Calculated properties

formula  symmetry  system  theory  thermoelectric power from AMSET for 10¹⁹ holes/cm³ at 600 K [μV K⁻¹]  maximum p-type power factor at 600 K from AMSET [μW/(cm K²)]  (S²σ)_max for hole doping along the highest-PF axis (AMSET, T = 600 K) [μW/(cm K²)]  ratio of the maximum p-type power factor along the best axis to the worst-axis power factor at the same carrier concentration (AMSET, 600 K)  ZT_max (p-type, T = 600 K, κph assumed)
AuCuO2  P2_1/c  temperature: 600, bands: hse06, carriers: holes, doping: 19  AMSET without the carriers' screening of phonons (r2SCAN's bands fitted to HSE06's, with spin-orbit coupling)  604  12.8  20.1  2.3  0.61